Simulation summary

Al4Co9Fe3 in Pm-3m, isolated Cu solute atom by r2SCAN → E_sol(Cu) 0.77 eV, solution energy of Cu at the solubility limit 0.77 eV, Cu impurity relaxation volume Ω_rel 3.6 Å3, solution enthalpy difference (at saturation minus from the element) 0.00 eV
TiReCo2 in Fm-3m, dilute Cu solute by r2SCAN → E_sol(Cu) -0.38 eV, solution energy of Cu at the solubility limit -0.38 eV, Cu impurity relaxation volume Ω_rel -3.2 Å3, solution enthalpy difference (at saturation minus from the element) 0.00 eV
Ta2N in P-3m1, dilute Cu solute by r2SCAN → E_sol(Cu) 1.38 eV, solution energy of Cu at the solubility limit 1.66 eV, Cu impurity relaxation volume Ω_rel -1.6 Å3, solution enthalpy difference (at saturation minus from the element) 0.27 eV
FeCoB in Ima2, dilute Cu solute by r2SCAN → E_sol(Cu) 0.62 eV, solution energy of Cu at the solubility limit 0.62 eV, Cu impurity relaxation volume Ω_rel 1.1 Å3, solution enthalpy difference (at saturation minus from the element) 0.00 eV
dihafnium nitride in I41/amd, isolated Cu solute atom by r2SCAN → E_sol(Cu) 2.53 eV, solution energy of Cu at the solubility limit 3.07 eV, Cu impurity relaxation volume Ω_rel -2.9 Å3, solution enthalpy difference (at saturation minus from the element) 0.54 eV
MoTaC in P-3m1, isolated Cu solute atom by r2SCAN → E_sol(Cu) 2.09 eV, solution energy of Cu at the solubility limit 2.09 eV, Cu impurity relaxation volume Ω_rel -1.3 Å3, solution enthalpy difference (at saturation minus from the element) 0.00 eV
TaW2Mo2 in I4/mmm, dilute Cu solute by r2SCAN → E_sol(Cu) 1.78 eV, solution energy of Cu at the solubility limit 1.78 eV, Cu impurity relaxation volume Ω_rel -4.6 Å3, solution enthalpy difference (at saturation minus from the element) 0.00 eV
Al4Nb4Si7C14 in P3m1, isolated Cu solute atom by r2SCAN → E_sol(Cu) 2.11 eV, solution energy of Cu at the solubility limit 2.27 eV, Cu impurity relaxation volume Ω_rel -0.8 Å3
FeCo2N3 in Imm2, isolated Cu solute atom by r2SCAN → E_sol(Cu) 1.06 eV, solution energy of Cu at the solubility limit 1.06 eV, Cu impurity relaxation volume Ω_rel 2.5 Å3, solution enthalpy difference (at saturation minus from the element) 0.00 eV
Ti7C6 in R-3, isolated Cu solute atom by r2SCAN → E_sol(Cu) 2.93 eV, solution energy of Cu at the solubility limit 2.95 eV, Cu impurity relaxation volume Ω_rel 8.9 Å3, solution enthalpy difference (at saturation minus from the element) 0.02 eV
W3B4 in P-4m2, isolated Cu solute atom by r2SCAN → E_sol(Cu) 0.62 eV, solution energy of Cu at the solubility limit 0.62 eV, Cu impurity relaxation volume Ω_rel -2.6 Å3, solution enthalpy difference (at saturation minus from the element) 0.00 eV
TaTi4C2N3 in Immm, isolated Cu solute atom by r2SCAN → E_sol(Cu) 2.27 eV, solution energy of Cu at the solubility limit 2.27 eV, Cu impurity relaxation volume Ω_rel 0.9 Å3, solution enthalpy difference (at saturation minus from the element) 0.00 eV